Calculated properties

When a surface W atom (bonded to 10 W, and to 2 F of the adsorbate; 0.1 Å above the adsorbate-free surface's top heavy atom) beside reacted ClF3 (split into Cl (on W) and 3 × F (on W)) on W(110) (clean surface) (coverage = 0.88/nm2) is calculated with RPBE ΔSCF on r2SCAN+rVV10 geometries (remark: its lab check passed, but had no case like this; other products may be lower), the core-level W 4f7/2 binding energy (from the Fermi level, calibrated to one measured line) is 31.50 eV and the core-level W 4f7/2 binding-energy shift (relative to the substrate's own line) is 0.11 eV.